Calculated properties

tetragonal Cu1 Ge1 In2 Sr1 (I4mm) was studied in SevenNet-l3i5 (machine-learned potential), where its formation enthalpy equals -0.3 eV/atom.

Within r²SCAN, orthorhombic Ge4 Se1 Te3 (Cmmm) (remark: without LO-TO splitting) is found to have a highest-frequency Γ mode without LO–TO splitting of 176 cm-1.

MgAgAl (Cmcm) was studied in HSE06 (remark: doubtful: it includes the strain energy of another functional's geometry), where its formation enthalpy equals -0.1 eV/atom.

Within HSE06, trigonal Ag2 Ga2 La1 Sr1 (P-3m1) (remark: doubtful: it relaxed to a cell whose proportions differ from the given one's by over 8%) is found to have a cell volume per atom of 25 A^3/atom.

rhombohedral Au3 In2 Sc2 (R-3m) was studied in PBEsol, where its elastic stiffness constant C33 equals 112.3 GPa, its elastic stiffness constant C44 equals 12.44 GPa, its isotropic Poisson ratio (VRH) equals 0.419, its longitudinal acoustic velocity (polycrystalline average) equals 3.299 km/s, its polycrystalline shear wave velocity equals 1.232 km/s and its θD from the mean sound velocity equals 151.6 K.

Within HISS, CoGa2Se4 (I-42m) (-0.75% biaxial strain in the (001) plane) is found to have a cell volume per atom of 24 A^3/atom.

Within r²SCAN, In (I4/mmm) (-2% uniaxial strain along [001]) is found to have a lattice parameter along the a axis of 3.316 angstrom, a cell length c of 4.742 angstrom, a ρ of 7.314 g/cc, an average nearest-neighbor distance of 3.316 angstrom, a distance from indium to the closest atom in its first coordination shell of 3.316 angstrom and a longest In bond length in the first coordination shell of 3.334 angstrom. Experiment gives unstrained In (tetragonal, I4/mmm) a = 3.253, c = 4.946 Å and a density of 7.29 g/cm³ (calculated from X-ray cell).

Within PBEsol+D3(BJ), NaCl-type CdS (+1.5% uniaxial strain along [001]) is found to have a ΔE vs. the undeformed cell of 1.606 meV/atom and an axial stress under uniaxial loading (tensile positive) of 1.872 GPa.